Computed values

compound	space group	observed	method	remark	result
cesium manganese bromide (CsMnBr₃)	P6₃/mmc, hexagonal	C33 39.3 GPa (single crystal, 298 K, ultrasonic phase comparison), C44 2.9 GPa (single crystal, 298 K, ultrasonic phase comparison)	HSEsol	-	single-crystal elastic constant C33 40.6 GPa; single-crystal elastic constant C44 1.8 GPa; single-crystal elastic constant C66 9.0 GPa
K₂EuGeSe₅	P2₁/c, monoclinic	-	r2SCAN+D4	-	magnetic moment 0.8 μB/atom
C14 NbMn₂	-	-	vdW-DF-cx	in its own antiferromagnetic order	magnetic moment 0.0 μB/atom
BaEr₂ZnO₅	Pnma, orthorhombic	-	r2SCAN+D3	-	high-frequency dielectric constant ε_∞ 4.20